First-principles data

## rhombohedral Pd-Au-Zn compound PdAu2Zn2 (space group R-3m)
PET-OMat-S (machine-learned potential) results
VRH shear modulus G: 28.22 GPa
polycrystalline Young's modulus (Hill): 78.62 GPa
C11: 196.5 GPa
C12: 114.2 GPa
C13: 92.66 GPa
C33: 139.3 GPa

## rhombohedral MgGa2HfO6 (magnesium gallium hafnium oxide) (space group R3), ε_[0001] = +1.5%, uniaxial
MACE-MPA-0+D3(BJ) (machine-learned potential) results
volume: 10.7 A^3/atom

## monoclinic C4H4N8 (space group P2_1/c)
SevenNet-l3i5+D3(BJ) (machine-learned potential) results
remark: doubtful: it relaxed to a cell whose proportions differ from the given one's by over 8%
formation energy from the elements: 0.28 eV atom⁻¹

## SnPtO4 (space group Cmmm), +1.5% biaxial strain in the (100) plane
SevenNet-l3i5 (machine-learned potential) results
E_strained − E_unstrained: 7.870 meV per atom
⟨σ_∥⟩ (tension positive): 6.705 GPa

## rhombohedral LuY7C3N (space group R3m), under 1.5 GPa pressure
BEEF-vdW results
volume: 21.6 A^3/atom

## Pb3SnS4 (space group Cmmm), at 6 GPa
PBEsol results
volume: 23.1 A^3/atom

## tetragonal Sr-Ca-Mg-Cu compound SrCaMg2Cu4 (space group P4/mmm)
PBEsol results
volume: 19.3 A^3/atom

## Na2BaSrB2O6 (space group Cm)
HSE06 results
calculated E_gap: 5.42 eV

## tetragonal U-Co-Sn compound UCoSn5 (space group P4/mmm)
LDA results
magnetization M: 0.28 μB per atom

## orthorhombic Ta-Nb-Mo compound Ta4NbMo (space group Amm2)
r²SCAN results
volume: 17.6 A^3/atom

## YPt2B2C (space group I4/mmm), -1% uniaxial strain along [001]
r²SCAN+SOC results
density of states within about 0.2 eV of the Fermi energy: 0.329 states/eV per atom
E_strained − E_unstrained: 1.245 meV per atom
uniaxial stress σ (positive in tension): -3.159 GPa

## orthorhombic Al4CaBaSe4Te4 (space group C222), ε_[010] = -0.75%, uniaxial
HSE06 results
calculated E_gap: 2.84 eV

## orthorhombic V2CrCN2 (space group Fmmm)
MACE-MPA-0 (machine-learned potential) results
volume: 8.5 A^3/atom

## MgCr2TaO6 (space group R3)
PBEsol results
density of states within about 0.2 eV of the Fermi energy: 0.209 states/eV per atom
spin polarization around the Fermi energy: -78.00 %
maximum spin magnetic moment on a single atom: 2.402 Bohr magnetons

## rhombohedral Zn2Hf7O16 (zinc hafnium oxide) (space group R-3)
SOGGA results
remark: doubtful: it includes the strain energy of another functional's geometry
formation energy from the elements: -3.15 eV atom⁻¹

## KAu2PSe4 (space group I222)
HSEsol results
calculated minimum direct band gap: 1.753 eV
harmonic mean of the directional hole effective masses: 0.510 mₑ

## eriochalcite (H4CuO2Cl2), under 7.5 GPa pressure
TASK results
magnetization M: 0.11 μB per atom

## tetragonal Ni-Au-Cu-In compound NiAuCuIn (space group P4_2/mmc)
HSE06 results
density of states within about 0.4 eV of the Fermi energy: 0.302 states/eV per atom

## monoclinic Ti-Rh-Fe-Ir compound Ti3Rh6Fe2Ir (space group C2/m)
PBEsol results
volume: 13.5 A^3/atom

## hexagonal CdHf4C2As (space group P-6m2)
PBEsol results
reflectance (589 nm): 46.64 %
real part of the complex refractive index at 193 nm: 2.115
imaginary part of the refractive index at 193 nm: 2.111

## triclinic C6H5BrN2 (space group P-1)
r²SCAN+D4 results
remark: doubtful
harmonic mean of the directional hole effective masses: 4.114 mₑ

## monoclinic SrMgO4 (strontium magnesium oxide) (space group C2), +0.5% biaxial strain parallel to (100)
WC results
average electron effective mass: 1.36 mₑ

## tetragonal Ti4AlN4 (titanium aluminum nitride) (space group I4/m)
rVV10 results
density of states within about 0.2 eV of the Fermi energy: 0.452 states/eV per atom

## SrCa2TeN4 (space group Pmn21)
r²SCAN results
formation energy from the elements: -0.63 eV atom⁻¹

## orthorhombic SnSi6C3Ge4 (space group Imm2)
r²SCAN results
calculated E_gap: 0.00 eV

## trigonal Zr4Si2CN (space group P-3m1)
HSE06 results
density of states within about 0.2 eV of the Fermi energy: 0.303 states/eV per atom
VRH shear modulus G: 106.4 GPa
polycrystalline Young's modulus (Hill): 264.8 GPa
C11: 281.6 GPa
C12: 99.92 GPa
C13: 119.9 GPa

## CsGeO6Cl (space group P312), +1.6% uniaxial strain along [11-20]
mBEEF results
calculated minimum direct band gap: 2.938 eV

## orthorhombic TiCu2SeTe2 (space group Cmc2_1)
SevenNet-0 (machine-learned potential) results
remark: without LO-TO splitting
maximum zone-center phonon frequency (no LO-TO splitting): 281 cm-1

## orthorhombic Zn4SeSTe2 (space group Aem2)
optPBE-vdW results
formation energy from the elements: -0.62 eV atom⁻¹

## orthorhombic Fe-Pt compound Fe7Pt (space group Pmmm)
PET-OMat-S (machine-learned potential) results
remark: without LO-TO splitting
maximum zone-center phonon frequency (no LO-TO splitting): 292 cm-1

## orthorhombic Cu2PbTe3 (copper lead telluride) (space group Imm2), under 2 GPa pressure
PBEsol results
volume: 27.9 A^3/atom

## IF5 (space group Cmc21), +1% biaxial strain in the (001) plane
HSE06+BSE results
lowest direct exciton binding energy: 2.951 eV
energy of the first bright exciton: 3.657 eV
refractive index at 589 nm including excitonic effects: 1.602